Calculated properties

Cd2SnO4 (space group C2/m) by DFT-HSE06 (remark: doubtful: it includes the strain energy of another functional's geometry) -> energy relative to the Pbam structure 77.13 meV/atom
Nb2WMo (space group F-43m) by SCAN -> density of states within about 0.2 eV of the Fermi level 0.600 states/eV per atom, mean Fermi velocity 8.001 10⁵ m/s
Hf2SeS3 (space group P-3m1) by MS0 (remark: doubtful: it includes the strain energy of another functional's geometry) -> formation energy -1.58 eV/atom
MgZn4 (space group I4/m) by DFT-r2SCAN -> resistivity times mean free path, ρλ (along c) 8.205 10⁻¹⁶ Ω m²
MgZrIrNi (space group F-43m) by DFT-r2SCAN -> calculated band gap 0.00 eV
HgCd3STe3 (space group Amm2) by DFT-HSE06 -> calculated band gap 0.53 eV
B20 MnGe, P = 10 GPa by CHGNet 0.3.0 (machine-learned potential) (remark: without LO-TO splitting) -> highest zone-center phonon frequency 237 cm-1
fluorite-type SrCl2 (space group Fm-3m), -1.6% uniaxial strain along [110] by rev-vdW-DF2 (remark: without LO-TO splitting) -> highest zone-center phonon frequency 188 cm-1
YScAlN3 (space group P3m1) by DFT-r2SCAN -> formation energy -1.73 eV/atom
MoWTi2Si2Ge6 (space group C2) by DFT-PBEsol -> calculated band gap 0.00 eV
Cu3As (space group P6322) by vdW-DF-C09 -> formation energy 0.31 eV/atom; vs observed: Cu3As (phase not stated): formation enthalpy -2.8 kcal/mol (298 K)
RbAuO2 (space group C2/m) by TASK -> hole mass (harmonic mean over directions) 1.553 m_e, median energy of the optical transitions 7.428 eV
Mg2Cd3S3Se2 (space group R3m), -1.5% biaxial strain parallel to (0001) by DFT-r2SCAN -> calculated band gap 1.40 eV
In3GaP3Sb (space group Cm) by DFT-r2SCAN -> formation energy -0.29 eV/atom
Cd4SSe2Te (space group R3m) by DFT-PBEsol -> density of states within about 0.2 eV of the Fermi level 0.189 states/eV per atom
WCo2 (space group Fd-3m), lattice parameters set to TaCo2 values by SevenNet-0 (machine-learned potential) -> lowest optical phonon at the zone centre (negative if imaginary) -83.19 cm⁻¹
Rb2HfIBr5 (space group I4mm) by r²SCAN+D3(BJ) -> formation energy -1.99 eV/atom
CdZn2S3 (space group Cc) by DFT (LDA) (remark: doubtful: it includes the strain energy of another functional's geometry) -> formation energy -0.80 eV/atom
Ti2NbAl5 (space group Pmmm) by DFT-r2SCAN -> density of states within about 0.2 eV of the Fermi level 0.394 states/eV per atom, shear modulus (Hill average) 88.42 GPa, Young's modulus (Hill average) 215.1 GPa, Poisson's ratio (Hill average) 0.216, longitudinal speed of sound in a polycrystal 7.613 km/s, transverse speed of sound in a polycrystal 4.580 km/s
PBiO5 (space group C2/c) by vdW-DF -> hole mass (harmonic mean over directions) 2.706 m_e
hexagonal Mg3BN3, +3% [1-100] uniaxial strain by DFT-PBEsol -> energy relative to the unstrained cell 3.702 meV/atom, uniaxial stress, positive in tension 3.282 GPa
ZrW3B4 (space group Pmm2) by DFT-r2SCAN -> volume 11.0 Å³/atom
Ta2NbCN2 (space group Pm) by HSE03+SOC -> calculated band gap 0.00 eV
CaAgLaGa (space group F-43m) by vdW-DF-C09 -> density of states within about 0.2 eV of the Fermi level 0.666 states/eV per atom, mean Fermi velocity 4.362 10⁵ m/s